Within r²SCAN+U, EuF$_5$Ni (C2/c, No. 15) is found to have a hole effective mass at 2° from the a* axis of 6.1 m₀ and a hole effective mass along b of 48 m₀.

Within r²SCAN+rVV10, C22H13IO2 (P-1) is found to have a hole effective mass at 6° from the a axis of 12 m₀.